First-principles data

gaseous HNCO⁻, doublet, anion of: isocyanic acid by ωB97X-D3(BJ) (remark: the ion is at best metastable) -> harmonic vibrational frequency of mode 1 of 6 (ascending order) 620 cm^-1, harmonic vibrational frequency of mode 2 of 6 (ascending order) 669 cm^-1, harmonic vibrational frequency of mode 3 of 6 (ascending order) 1156 cm^-1, harmonic vibrational frequency of mode 4 of 6 (ascending order) 1224 cm^-1, harmonic vibrational frequency of mode 5 of 6 (ascending order) 1745 cm^-1, harmonic vibrational frequency of mode 6 of 6 (ascending order) 3542 cm^-1
aqueous cleavage of the Si-O bond of Si(CH2Cl)(OH)2-OSiH3 (a cluster model of a low-k film or a silane's monolayer) by HF2⁻, 3 further explicit waters, etchant at 1 mol/L, associative path by ωB97M-V/C-PCM//B3LYP-D4 (remark: this method missed its lab check; the change with temperature is unreliable) -> base-10 logarithm of the per-bond Eyring rate in s⁻¹ at 80 °C and an etchant concentration of 1 mol L⁻¹ 3.2
SF6-adsorbed α-cristobalite SiO2 (101) surface, 4.9 single silanol groups/nm², coverage 0.61 per nm², intact by RPBE-D3//r2SCAN+rVV10 (remark: the same calculation in r2SCAN+rVV10 missed its lab check) -> binding energy to the surface (negative if bound) -0.19 eV
initially bare monoclinic HfO2 (-111) surface at a HCl coverage of 6.9 nm⁻², removal of one surface atom as HfCl4(g), 1.31 nm² cell by RPBE//r2SCAN+rVV10 (remark: not checked against measurements; a rebuilt layer, which a real surface needn't reach; an upper bound) -> energy cost of removal at the easiest site found, with any ligands abstracted from the surface 0.67 eV
TiO2 (anatase, (101) surface, no adsorbates), ordered monolayer of the thiol C12H23F3S (R-SH → RS* + H*, R = 12,12,12-trifluorododecyl, H* on a surface anion), 3.88 molecules per nm², 3 per cell by rev-vdW-DF2 (remark: this kind of calculation missed its lab check; protons moved, so the layer isn't quite the equation's product) -> monolayer thickness (top atom of the uncoated surface to top atom of the molecules, excluding H) 13.5 Å
the Al vacancy on Al/Zr-terminated L12 Zr3Al(100), top atoms shifted to the lowest form found in the cut's own cell by RPBE + transition-state theory with r2SCAN vibrations (remark: the same calculation in r2SCAN missed its lab check on pure metals' adatoms; uses lower magnetic states in which it wasn't relaxed) -> log10 of the defect diffusion coefficient in cm²/s at 300 °C -14.9, log10 of the surface diffusion coefficient for mass transport times layer thickness, δD_s in cm³/s, at 100 °C for the stoichiometric crystal -44.4, log10 of the surface diffusion coefficient for mass transport times layer thickness, δD_s in cm³/s, at 300 °C for the stoichiometric crystal -31.9, log10 of the surface diffusion coefficient for mass transport times layer thickness, δD_s in cm³/s, at 400 °C for the stoichiometric crystal -28.5
amorphous In-Ga-Zn oxide (In:Ga:Zn = 2:1:1), In atom (bonded to 5 O; 3.57 Å from the defect) at an O vacancy (charge 0; the missing O was bonded to 3 In and 1 Ga; nearest metals In at 1.8 Å, Ga at 1.9 Å, In at 2.6 Å, In at 3.4 Å and In at 3.6 Å) by HSE06 on r2SCAN geometries (remark: such values missed their lab check, which had only other elements; a learned potential made the glass; the sign means little, as η is near 1) -> quadrupole coupling constant C_Q of ¹¹⁵In -188 MHz
the gas-phase dissociation ZrCp(OH)2 → ZrCp(OH) + OH by r2SCAN-D4//ωB97X-D3(BJ) (remark: not checked against measurements) -> BDE(0 K) 5.32 eV
3R-MoS2 (space group R3m), niobium on the molybdenum site, with the pure elements as reservoirs by rev-vdW-DF2 with HSE06 band edges (remark: not checked against measurements) -> ΔHf (EF = E_VBM + Eg/2) -1.11 eV, equilibrium charge state for a mid-gap Fermi level -1 e
reaction Si(OH)2F-SiH3 + H2O (Si-Si cleavage, aqueous, Si cluster model), 3 further explicit waters, in pure water, associative path by ωB97M-V/SMD//B3LYP-D4 (remark: this method missed its lab check) -> free energy of activation ΔG_act (25 °C, max. rise from reactants or any prior minimum) 84.3 kJ/mol, log10(k_Eyring/s⁻¹) per bond at 25 °C in pure water -2.0
N on O's site in amorphous In-Ga-Zn oxide (In:Ga:Zn = 1:4:1), at an O site originally bonded to Ga at 1.85 Å, Ga at 1.91 Å, Ga at 2.01 Å, Fermi level at the conduction band minimum, against ½N2 and ½O2 by HSE06 (remark: a learned potential made the glass; not checked against measurements, and a related check on crystals missed; a single hole may be bound too weakly; one site in one model) -> ΔEf (charge 0) 4.40 eV
SiH2N(CH3)2* → SiHN(CH3)2* + H* on Mo(110) by optB88-vdW//rev-vdW-DF2 (remark: the same calculation in rev-vdW-DF2 missed its lab check) -> transition-state energy relative to the adsorbed reactant 0.21 eV
TaN (space group P-62m), r2SCAN structure by r²SCAN -> ρ₀λ product along a (constant mean free path approximation) 34.7 ×10⁻¹⁶ Ω m², resistivity–mean free path product for transport along c, constant-λ approximation 39.4 ×10⁻¹⁶ Ω m², ρ0λ from the directionally averaged conductivity in the constant-mean-free-path approximation 36.2 ×10⁻¹⁶ Ω m²
BaBi3 (space group Pm-3m), r2SCAN structure by PBEsol + Boltzmann transport with a constant relaxation time (remark: the same calculation in r2SCAN missed its lab check on Hall coefficients for a constant mean free path; without dispersion, so weakly bound layers or chains may lie too far apart; the lattice has imaginary phonons at 295 K in one or more functionals) -> low-field Hall coefficient R0 at T = 295 K 1.55 ×10⁻¹⁰ m³/C
amorphous InGaZnO4, In atom (bonded to 6 O at 2.09 to 2.60 Å), defect-free, quenched sample 2 by LAK on r2SCAN geometries (remark: such values missed their lab check, which had only other elements; a learned potential made the glass) -> quadrupole coupling constant C_Q of ¹¹⁵In 123 MHz
bare Ru(0001), O atom (bonded to 3 Ru of the surface) of the adsorbed product of the step OMe* → O* + CH3* (earlier: OMe is adsorbed alone), coverage 0.99 per nm² by r2SCAN on r2SCAN+rVV10 geometries (remark: the product may have lower forms) -> ground-state q_Bader(O) -0.86 e, Bader charge on O in the core-hole state, including the charge of the hole -0.65 e, gain in QTAIM electron population of the adsorbate due to the core hole (exaggerates the charge transfer) 0.79